WC gives a sheet of ordered SnS1.5Se0.5 a calculated band gap of 1.04 eV. PBE+D3(BJ) predicts that a sheet of W2NbS5Se (Cm) (2-layer) has a calculated band gap of 0.00 eV. optB86b-vdW predicts that Mo3S4SeTe (Cm) has a calculated band gap of 0.81 eV. HSE06 predicts that ordered ZrSe1.5S0.5 (P21) has a calculated band gap of 1.12 eV. r2SCAN predicts that ordered AgAl0.75In0.25Te2 (C2) has a calculated band gap of 1.29 eV. LDA predicts that LaAgMg2 (Fm-3m) has a calculated band gap of 0.00 eV. HSE06@PBE gives a MoHfN2O2(110) slab (C2/m) (11.2 Å slab) (remark: doubtful: the cells may differ in a second way, such as a distortion that only some of them made, so their differences needn't come from the stated change) a calculated band gap of 2.75 eV. optB88-vdW gives an InSc5N6(100) slab (C2/m) (9.6 Å slab) a calculated band gap of 0.69 eV.